| compound | space group | case | theory | calculated highest occupied to lowest unoccupied eigenvalue gap [eV] |
|---|---|---|---|---|
| Nb2Ga3Al3 | P-4m2 | Ta substituting for Nb, 1 in 8 | DFT-LDA | 0.000 |